Calculations on monoclinic HfNZr (space group Pm, no. 6) (-0.75% biaxial strain in the (001) plane) with PET-OMat-S (machine-learned potential) yield a strain energy per atom of 1.898 meV/atom and an average in-plane stress (tensile positive) of -0.030 GPa.

With DFT-PBE, we obtain for rhombohedral ordered Sn1.5Ge1.5N4 (space group R3, no. 146) (+0.8% biaxial strain in the (0001) plane) a strain energy per atom of 1.201 meV/atom and an average in-plane stress (tensile positive) of 2.008 GPa.

Calculations on trigonal HfN3TiZr (space group P3m1, no. 156) (+2.4% biaxial strain in the (0001) plane) with PET-MAD-S 1.6 (machine-learned potential) yield a strain energy per atom of 14.83 meV/atom and an average in-plane stress (tensile positive) of 8.791 GPa.

Calculations on rhombohedral In2S3 (space group R-3c, no. 167) (+1% biaxial strain in the (10-10) plane) with DFT-PBE yield a strain energy per atom of 1.290 meV/atom and an average in-plane stress (tensile positive) of 0.982 GPa.

With MACE-MPA-0 (machine-learned potential), we obtain for orthorhombic NbO4Ru (space group Cmmm, no. 65) (+0.75% shear strain between [100] and [010]) a strain energy per atom of 0.055 meV/atom and a shear stress of 0.208 GPa.

With MS2, we obtain for tetragonal AgCu (space group P4/mmm, no. 123) (+1.5% uniaxial strain along [001]) (remark: doubtful: the k-mesh, or the interpolation on it, may be too coarse) a strain energy per atom of 0.689 meV/atom and a uniaxial stress (tension positive) of 1.416 GPa.

With DFT-PBEsol, we obtain for monoclinic GeMg2O6Si (space group Cc, no. 9) (+1.2% biaxial strain in the (010) plane) a strain energy per atom of 1.994 meV/atom and an average in-plane stress (tensile positive) of 2.733 GPa.

With SevenNet-0 (machine-learned potential), we obtain for layered LiNiO2 (space group R-3m, no. 166) (+3.6% biaxial strain in the (0001) plane) a strain energy per atom of 16.30 meV/atom and an average in-plane stress (tensile positive) of 8.278 GPa.

Calculations on La3AgSiS7 (space group P63) (-1.5% biaxial strain in the (0001) plane) with SevenNet-l3i5 (machine-learned potential) yield a strain energy per atom of 3.064 meV/atom and an average in-plane stress (tensile positive) of -1.403 GPa.

With EAM (force field), we obtain for TiCo2Al2 (space group I4/mmm) (+2% biaxial strain in the (001) plane) a strain energy per atom of 1.720 meV/atom and an average in-plane stress (tensile positive) of 0.862 GPa.

With DFT-PBE, we obtain for orthorhombic F4MgSr (space group Cmc21, no. 36) (+2% biaxial strain in the (001) plane) a strain energy per atom of 2.803 meV/atom and an average in-plane stress (tensile positive) of 1.897 GPa.

Calculations on NaYC2O6 (space group C2) (-0.8% uniaxial strain along [100]) with DFT-PBE yield a strain energy per atom of 0.288 meV/atom and a uniaxial stress (tension positive) of -0.697 GPa.

Calculations on orthorhombic Co3NiSi8 (space group Cmmm, no. 65) (+1% biaxial strain in the (001) plane) with PET-MAD-S 1.6 (machine-learned potential) yield a strain energy per atom of 2.236 meV/atom and an average in-plane stress (tensile positive) of 2.783 GPa.

With DFT-PBEsol, we obtain for orthorhombic AlN3Sc2 (space group Immm, no. 71) (+2.25% shear strain between [001] and [100]) a strain energy per atom of 2.054 meV/atom and a shear stress of 2.836 GPa.

With EAM (force field), we obtain for Au2Pb (space group Fd-3m) (+3.6% biaxial strain in the (110) plane, other dimensions held) a strain energy per atom of 34.43 meV/atom and an average in-plane stress (tensile positive) of 6.541 GPa.

With DFT-r2SCAN, we obtain for tetragonal BaO9Sr2Ti3 (space group P4/mmm, no. 123) (-1.6% biaxial strain in the (001) plane) a strain energy per atom of 8.159 meV/atom and an average in-plane stress (tensile positive) of -6.602 GPa.